{"formula": "Tl2TmYSe4", "sg": "P2/m", "xc": "HSE06", "remark": "4f levels left out", "computed bandgap energy [eV]": 1.62}
{"formula": "Mg4RhCu", "sg": "I422", "xc": "r2SCAN", "remark": "metallic, and in good metals electrons carry most of the heat", "Pugh ratio (K/G)": 1.89, "longitudinal sound velocity [km s⁻¹]": 5.35, "transverse wave speed c_T [km s⁻¹]": 2.98, "average acoustic velocity [km s⁻¹]": 3.32, "T_Debye [K]": 377, "minimum lattice thermal conductivity [W/(m·K)]": 0.92}